Simulation summary

Formula & Space group & System & Theory & Remark & Result \\
\hline
clean copper (100) surface & - & ordered monolayer of the carboxylic acid C12H24O2 (R-COOH → RCOO* + ½ H2, R = undecyl), 5.26 molecules per nm², 2 per cell & BEEF-vdW on rev-vdW-DF2 geometries & this kind of calculation missed its lab check; such changes were mostly too negative & change in work function on coating -0.72 eV \\
InGaZnO$_{4}$ (amorphous, quench rate = 3 K/ps) & - & In atom (bonded to 6 O at 2.10 to 2.44 Å), defect-free, quenched sample 4 & HSE06 on r²SCAN geometries & such values missed their lab check, which had only other elements; a learned potential made the glass & quadrupole coupling C_Q of ¹¹⁵In 346 MHz \\
gaseous Ta(NH2) & - & name: amidotantalum & B2GP-PLYP-D3(BJ)//ωB97X-D3(BJ) & the singlet is spin-contaminated, so the true gap is probably about twice this; spin-contaminated & electronic energy of the singlet relative to the triplet 0.33 eV \\
antipolar Pbca-HfO$_{2}$ with 3.12% of the host cations replaced by barium and 1.56% of the oxygen sites left vacant to compensate & - & clamped to the polar phase's (111) plane at +3% biaxial strain, in its own lowest orientation, one quasi-random Hf31BaO63 cell & LDA & not checked against measurements & energy relative to the polar Pca21 film -1.6 meV per formula unit \\
interstitial H in a stack of amorphous SiO2 between Ru(0001) electrodes with 1.1 more O per nm² & - & 6.2 Å from the electrode's outer plane at interface 1, in the amorphous SiO2, 10.5×10¹³ per cm² & HSE & one site in one model; the defect moves or rebonds away from this site; run without spin & number of Bader electrons that the electrode gains from the defect -0.62; length of the H atom's shortest bond, to Si 1.46 Å; Bader charge of the H atom -0.69 e \\
gaseous BBr3(SMe2) & - & name: tribromo(dimethyl sulfide)boron & ωB97M-V without VV10//ωB97X-D3(BJ) & not checked against measurements & mean static electronic polarizability 18.6 Å³ \\
gaseous CHF2OCF2 & - & - & ωB97M-V//ωB97X-D3(BJ) & not checked against measurements & adiabatic ionization energy 7.68 eV \\
indium(III) phosphide & No. 216 & O substituting for P at an intrinsic stacking fault (ISF) on (111), charge +1, relative to its site in the bulk on the polar fault's lower-energy side & r²SCAN (VASP) & not checked against measurements; uncertain by about 0.005 eV from the potential step across the fault & site energy (0.4 Å from the fault's middle towards the anion face, in hexagonal stacking) 0.006 eV; site energy (3.0 Å from the fault's middle towards the cation face, in hexagonal stacking) -0.014 eV; site energy (3.9 Å from the fault's middle towards the anion face, in cubic stacking) 0.040 eV; site energy (10.7 Å from the fault's middle towards the anion face, in cubic stacking) 0.034 eV \\
HfZrO4 & Pc & Pt on Hf's site, net spin 1 μB at charge -1 and 0 μB at charge -2, in a metastable form at charge -2 & r²SCAN & this method missed its lab check & transition level above valence band (-1/-2) 2.33 eV; transition level below conduction band (-1/-2) 2.14 eV \\
amorphous Si3N4 with 4.3 NH2 and 4.3 NH per nm² & - & reaction Ru(PhEt)(Et-chd) → Ru(PhEt)* + Et-chd (Ru(PhEt)(Et-chd) = (1-ethyl-1,4-cyclohexadiene)(ethylbenzene)ruthenium), 1.16 nm² cell, gas at 10 Pa & transition-state theory on r²SCAN+rVV10 & this method missed its lab check on sticking probabilities; a lower path may exist; an approximate top, which may be no true saddle; crowded by its periodic images; its edge-sharing tetrahedra may be unusually reactive; one patch of a glass that a learned potential made; the slab has a lower form & Arrhenius activation energy of the reaction from the adsorbed state (250 °C) 2.09 eV; log10 of the prefactor of the reaction from the adsorbed state in s⁻¹ (250 °C) 15.1; log10 of the rate constant of the reaction from the adsorbed state in s⁻¹ (250 °C) -5.1 \\
MoBr⁻ + CO⁺ ion-pair channel of gas-phase MoBr(CO) under electron impact & - & - & r²SCAN-D4//ωB97X-D3(BJ) & not checked against measurements & thermochemical threshold energy at 0 K 14.17 eV \\
gas-phase ion-pair dissociation e⁻ + C$_{3}$F$_{6}$ → CF$_{3}$CFCF⁺ (rearranged) + F⁻ + e⁻ & - & parent molecule: hexafluoropropene & r²SCAN-D4//ωB97X-D3(BJ) & not checked against measurements & thermochemical threshold energy at 0 K 9.30 eV \\